[HSE06] Ti2Nb3CN4 in P-6m2, hexagonal, neutral v_{C}, 40-atom supercell: electronic DOS in a window of about ±0.4 eV centered on the Fermi energy = 0.231 states/eV per atom
[PBEsol] YFe4As2 in P4_2/mnm, tetragonal: electronic DOS in a window of about ±0.4 eV centered on the Fermi energy = 1.059 states/eV per atom, DOS spin polarization near E_F = -11.36 %, highest spin magnetic moment among all atomic sites = 0.667 Bohr magnetons